TaTiCN (space group P6₃mc) by DFT (r2SCAN) → total magnetic moment per atom 0.0 Bohr magnetons per atom
Ni₁₂TaSi₃ (space group Im-3m) by DFT (r2SCAN) → modulus of rigidity 105 GPa, tensile modulus 275 GPa